Computed values

pristine tungsten (110) substrate, C atom (bonded to 3 H and Si; one of 3 alike) of intact adsorbed SiMe3(NMe2), adsorption density 0.88 nm⁻² by RPBE ΔSCF on r2SCAN+rVV10 geometries (remark: not checked against measurements; the hole is probably overscreened in this small cell; a charge-transfer final state, so the main line may lie higher) → C 1s BE shift from C attached to 3 H and one Si in TMSDMA vapor, after addition of the adsorbate-free substrate's work function 0.20 eV
a-Al2O3 with OH coverage of 7.2 nm⁻², C atom (bonded to H, 2 C and Hf; one of 10 alike) of intact adsorbed HfCp2Cl2, adsorption density 0.90 nm⁻² by r2SCAN ΔSCF on r2SCAN+rVV10 geometries (remark: not checked against measurements; one small patch, and a learned potential made the glass; the surface is metastable, as it has a lower form) → core-level C 1s binding-energy shift (relative to C bonded to H, 2 C and Hf in gaseous HfCp2Cl2) -0.88 eV, initial-state part of the C 1s shift (relative to C bonded to H, 2 C and Hf in gaseous HfCp2Cl2) -0.14 eV, final-state (screening) part of the C 1s shift (relative to C bonded to H, 2 C and Hf in gaseous HfCp2Cl2) -0.74 eV
pristine ruthenium (0001) substrate, C atom (in CO; bonded to O, and to 3 Ru of the surface; one of 2 alike) of reacted Cr(CO)6 (split into C4CrO4 (on Ru) and 2 × CO (on Ru)), adsorption density 0.99 nm⁻² by r2SCAN ΔSCF on r2SCAN+rVV10 geometries (remark: not checked against measurements; other products may be lower) → C 1s CLS with the bare substrate's work function added, vs. gaseous Cr(CO)6 (C site bonded to O and Cr) -3.50 eV, initial-state part of the C 1s shift (relative to C bonded to O and Cr in gaseous Cr(CO)6, after adding the adsorbate-free surface's work function) -0.44 eV, final-state (screening) part of the C 1s shift (relative to C bonded to O and Cr in gaseous Cr(CO)6, after adding the adsorbate-free surface's work function) -3.06 eV
(101)-oriented α-cristobalite SiO2 with 4.9 × 10¹⁴ surface Si-CH3 groups/cm², C atom (in C4F6; bonded to F and 2 C, and to Si of the surface) of reacted hexafluorobutadiene (turned into C5H3F6 (with CH3 from the slab, on Si)), adsorption density 0.61 nm⁻² by HSE06 ΔSCF on r2SCAN+rVV10 geometries (remark: not checked against measurements; other products may be lower) → core-level C 1s binding-energy shift (relative to C bonded to 2 C and F in gaseous C4F6) -1.81 eV
OH- and H-passivated Si(100)-2×1 (one of each per dimer, OH lining one side of the row and H the other), C atom (in C5H9N2, which has no bond to the surface; bonded to H and 2 N) of reacted 1,3-dimethylimidazol-2-ylidene (turned into C5H9N2 (with H from the slab, with no bond to the surface)), adsorption density 0.85 nm⁻² by r2SCAN ΔSCF on r2SCAN+rVV10 geometries (remark: not checked against measurements; other products may be lower; less sure, as electrons probably drifted into a level that the hole pulls down) → core-level C 1s binding-energy shift (relative to C bonded to 2 N in gaseous IMe) 1.87 eV, final-state (screening) part of the C 1s shift (relative to C bonded to 2 N in gaseous IMe) -1.21 eV
clean, distorted cubic TaN(100) surface, C atom (in C3H9Si; bonded to 3 H and Si; one of 3 alike) of reacted SiHMe3 (split into C3H9Si (on N) and H (on Ta)), adsorption density 0.65 nm⁻² by r2SCAN ΔSCF on r2SCAN+rVV10 geometries (remark: not checked against measurements; the thin slab distorts; the surface is metastable, as it has a lower form; the slab is probably too thin, so it may be 0.4 eV off; other products may be lower) → core-level C 1s binding-energy shift (relative to C bonded to 3 H and Si in gaseous SiHMe3, after adding the adsorbate-free surface's work function) -1.56 eV, initial-state part of the C 1s shift (relative to C bonded to 3 H and Si in gaseous SiHMe3, after adding the adsorbate-free surface's work function) 0.45 eV, final-state (screening) part of the C 1s shift (relative to C bonded to 3 H and Si in gaseous SiHMe3, after adding the adsorbate-free surface's work function) -2.01 eV
pristine (-111) facet of m-HfO2, C atom (bonded to 2 H and C, and to Hf of the surface; one of 2 alike) of intact adsorbed C2H4, adsorption density 0.76 nm⁻² by r2SCAN ΔSCF on r2SCAN+rVV10 geometries (remark: not checked against measurements) → C 1s binding energy shift relative to C bonded to 2 H and C in gas-phase C2H4 -0.72 eV, initial-state C 1s binding energy shift with respect to C bound to 2 H and another C in gaseous C2H4 0.88 eV, C 1s BE shift due to final-state effects (ref. C bound to 2 H and C in C2H4 vapour) -1.60 eV
clean TiN(100) surface, C atom (bonded to 2 H, C and S) of intact adsorbed EtSH, adsorption density 0.86 nm⁻² by RPBE ΔSCF on r2SCAN+rVV10 geometries (remark: not checked against measurements; the hole is probably overscreened in this small cell) → core-level C 1s binding-energy shift (relative to C bonded to 2 H, C and S in gaseous EtSH, after adding the adsorbate-free surface's work function) -2.42 eV
bare Mo(110), C atom (in C4H10AlO; bonded to H, O and 2 C) of reacted AlMe2(OiPr) (split into C4H10AlO (on Mo) and CH3 (on Mo)), coverage 0.89 per nm² by r2SCAN ΔSCF on r2SCAN+rVV10 geometries (remark: not checked against measurements; other products may be lower) → core-level C 1s binding-energy shift (relative to C bonded to H, O and 2 C in gaseous AlMe2(OiPr), after adding the adsorbate-free surface's work function) -0.53 eV, initial-state part of the C 1s shift (relative to C bonded to H, O and 2 C in gaseous AlMe2(OiPr), after adding the adsorbate-free surface's work function) 1.75 eV, final-state (screening) part of the C 1s shift (relative to C bonded to H, O and 2 C in gaseous AlMe2(OiPr), after adding the adsorbate-free surface's work function) -2.28 eV
OH-terminated bixbyite Y2O3(111) with a bridging OH density of 3.1 nm⁻², C atom (in C3H9Si; bonded to 3 H and Si; one of 3 alike) of the adsorbed product of the step O-H* + SiMe3(NMe2) → O-SiMe3* + HNMe2, adsorption density 0.52 nm⁻² by r2SCAN ΔSCF on r2SCAN+rVV10 geometries (remark: not checked against measurements; the product may have lower forms) → E_B(C 1s) − E_B(C 1s of C bonded to 3 H and one Si in SiMe3(NMe2) gas) -0.90 eV, initial-state contribution to the C 1s core-level shift relative to C bonded to 3 H and Si in gas-phase SiMe3(NMe2) -0.09 eV, electronic relaxation component of the C 1s core-electron binding energy (CEBE) shift from C coordinated by 3 H and one Si in gas-phase N,N-dimethyltrimethylsilylamine -0.81 eV
clean RuAl(110) surface, C atom (bonded to 3 H and N; C-N 1.44 Å; one of 2 alike) of intact adsorbed Ti(NMe2)4, adsorption density 1.00 nm⁻² by r2SCAN ΔSCF on r2SCAN+rVV10 geometries (remark: not checked against measurements) → Fermi-referenced C 1s BE plus the adsorbate-free surface's work function, minus the 1s BE of carbon bonded to 3 H and N in gas-phase TDMAT -0.57 eV, initial-state part of the C 1s shift (relative to C bonded to 3 H and N in gaseous Ti(NMe2)4, after adding the adsorbate-free surface's work function) 1.94 eV, final-state (screening) part of the C 1s shift (relative to C bonded to 3 H and N in gaseous Ti(NMe2)4, after adding the adsorbate-free surface's work function) -2.51 eV
pristine aluminum (111) substrate, C atom (in CO; bonded to O, and to Al of the surface) of the adsorbed product of the step Ru(dmbd)(CO)3 → Ru(dmbd)(CO)2* + CO* (dmbd = 2,3-dimethylbutadiene), adsorption density 0.91 nm⁻² by RPBE ΔSCF on r2SCAN+rVV10 geometries (remark: not checked against measurements; the product may have lower forms) → shift in carbon 1s binding energy, after adding the work function of the surface without adsorbates, from that of carbon bonded to oxygen and ruthenium in Ru(dmbd)(CO)3 vapor -3.21 eV